Calculated properties

At the r²SCAN level, a hexagonal Ti4InC3(0001) slab (P6_3/mmc) shows a surface formation energy of 1.84 J m-2.
At the r²SCAN level, a cubic Ca3MgO(210) slab (Pm-3m) shows a surface formation energy of 0.73 J m-2.